ThCr2Si2-type Ir₂SmSi₂ / DFT-r2SCAN / (s11 + s12) at T = 0 K 2.50 1/TPa / 0 K compliance matrix element S13 -0.88 1/TPa / 0 K compliance matrix element S33 4.17 1/TPa
hexagonal Al₅Ba₄ [P6₃/mmc, no. 194] / DFT-r2SCAN / (s11 + s12) at T = 0 K 15.4 1/TPa / 0 K compliance matrix element S13 -4.02 1/TPa / 0 K compliance matrix element S33 20.3 1/TPa
orthorhombic NiNbGe [Pnma, no. 62] / DFT-r2SCAN / 0 K compliance matrix element S11 4.63 1/TPa / 0 K compliance matrix element S22 7.16 1/TPa / 0 K compliance matrix element S33 5.29 1/TPa / 0 K compliance matrix element S12 -2.63 1/TPa / 0 K compliance matrix element S13 -0.15 1/TPa / 0 K compliance matrix element S23 -3.25 1/TPa
wurtz-stannite CdLi₂GeO₄ / DFT-r2SCAN / 0 K compliance matrix element S11 8.71 1/TPa / 0 K compliance matrix element S22 14.1 1/TPa / 0 K compliance matrix element S33 9.45 1/TPa / 0 K compliance matrix element S12 -4.88 1/TPa / 0 K compliance matrix element S13 -3.05 1/TPa / 0 K compliance matrix element S23 -1.51 1/TPa
trigonal ordered Hg₀.₅Cd₀.₅Te [P3m1, no. 156] / r²SCAN+rVV10 / (s11 + s12) at T = 0 K 13.5 1/TPa / 0 K compliance matrix element S13 -5.33 1/TPa / 0 K compliance matrix element S33 18.1 1/TPa
Rh2Al5 [P63/mmc] / DFT-r2SCAN / (s11 + s12) at T = 0 K 3.45 1/TPa / 0 K compliance matrix element S13 -0.94 1/TPa / 0 K compliance matrix element S33 4.08 1/TPa
SrPdIn2 [Cmcm] / DFT-r2SCAN / 0 K compliance matrix element S11 18.5 1/TPa / 0 K compliance matrix element S22 25.4 1/TPa / 0 K compliance matrix element S33 18.2 1/TPa / 0 K compliance matrix element S12 -8.63 1/TPa / 0 K compliance matrix element S13 -8.91 1/TPa / 0 K compliance matrix element S23 -2.94 1/TPa
tetragonal V₄CaO₉ [P4/n, no. 85] / r²SCAN+U / (s11 + s12) at T = 0 K 4.47 1/TPa / 0 K compliance matrix element S13 -2.71 1/TPa / 0 K compliance matrix element S33 22.0 1/TPa
orthorhombic iron tetraboride / DFT-r2SCAN / 0 K compliance matrix element S11 2.74 1/TPa / 0 K compliance matrix element S22 1.35 1/TPa / 0 K compliance matrix element S33 2.47 1/TPa / 0 K compliance matrix element S12 -0.30 1/TPa / 0 K compliance matrix element S13 -0.78 1/TPa / 0 K compliance matrix element S23 -0.30 1/TPa
GaTa₂C MAX phase / DFT-r2SCAN / (s11 + s12) at T = 0 K 3.32 1/TPa / 0 K compliance matrix element S13 -1.62 1/TPa / 0 K compliance matrix element S33 4.72 1/TPa
tetragonal Ni₂HfSi₂ [I4/mmm, no. 139] / DFT-r2SCAN / (s11 + s12) at T = 0 K 4.31 1/TPa / 0 K compliance matrix element S13 -2.24 1/TPa / 0 K compliance matrix element S33 5.74 1/TPa
hexagonal PtYAs [P6₃/mmc, no. 194] / DFT-r2SCAN / (s11 + s12) at T = 0 K 3.25 1/TPa / 0 K compliance matrix element S13 -1.52 1/TPa / 0 K compliance matrix element S33 8.48 1/TPa
hexagonal Ta₄SrO₁₁ [P6₃22, no. 182] / DFT-r2SCAN / (s11 + s12) at T = 0 K 2.93 1/TPa / 0 K compliance matrix element S13 -0.87 1/TPa / 0 K compliance matrix element S33 3.04 1/TPa
hexagonal SnFe₃ / DFT-r2SCAN / (s11 + s12) at T = 0 K 4.90 1/TPa / 0 K compliance matrix element S13 -1.51 1/TPa / 0 K compliance matrix element S33 4.96 1/TPa
rutile magnesium fluoride / DFT-r2SCAN / (s11 + s12) at T = 0 K 5.25 1/TPa / 0 K compliance matrix element S13 -1.63 1/TPa / 0 K compliance matrix element S33 5.96 1/TPa
chalcopyrite InAlAs2 [I-42d] / r²SCAN+rVV10 / (s11 + s12) at T = 0 K 10.3 1/TPa / 0 K compliance matrix element S13 -5.42 1/TPa / 0 K compliance matrix element S33 15.7 1/TPa
tetragonal silica (SiO₂) [I-42d, no. 122] / DFT-r2SCAN / (s11 + s12) at T = 0 K 23.6 1/TPa / 0 K compliance matrix element S13 -4.13 1/TPa / 0 K compliance matrix element S33 12.3 1/TPa
rhombohedral antimony / r²SCAN+rVV10 / (s11 + s12) at T = 0 K 10.6 1/TPa / 0 K compliance matrix element S13 -6.28 1/TPa / 0 K compliance matrix element S33 32.8 1/TPa
TiGe2 [P6222] / DFT-r2SCAN / (s11 + s12) at T = 0 K 3.49 1/TPa / 0 K compliance matrix element S13 -0.49 1/TPa / 0 K compliance matrix element S33 3.23 1/TPa
tetragonal strontium diazenide (SrN₂) [I4/mmm, no. 139] / DFT-r2SCAN / (s11 + s12) at T = 0 K 6.17 1/TPa / 0 K compliance matrix element S13 -0.42 1/TPa / 0 K compliance matrix element S33 3.80 1/TPa
InAlN2 [Pna21] / DFT-r2SCAN / 0 K compliance matrix element S11 4.28 1/TPa / 0 K compliance matrix element S22 4.38 1/TPa / 0 K compliance matrix element S33 3.66 1/TPa / 0 K compliance matrix element S12 -1.53 1/TPa / 0 K compliance matrix element S13 -0.74 1/TPa / 0 K compliance matrix element S23 -0.93 1/TPa
L10 iron platinum [P4/mmm, no. 123] / DFT-r2SCAN / (s11 + s12) at T = 0 K 3.45 1/TPa / 0 K compliance matrix element S13 -1.86 1/TPa / 0 K compliance matrix element S33 5.22 1/TPa
Pt2Si [I4/mmm] / DFT-r2SCAN / (s11 + s12) at T = 0 K 3.08 1/TPa / 0 K compliance matrix element S13 -1.90 1/TPa / 0 K compliance matrix element S33 5.96 1/TPa
γ-TeO2 [P212121] / DFT-r2SCAN / 0 K compliance matrix element S11 17.7 1/TPa / 0 K compliance matrix element S22 24.6 1/TPa / 0 K compliance matrix element S33 26.7 1/TPa / 0 K compliance matrix element S12 -0.87 1/TPa / 0 K compliance matrix element S13 -2.35 1/TPa / 0 K compliance matrix element S23 -12.2 1/TPa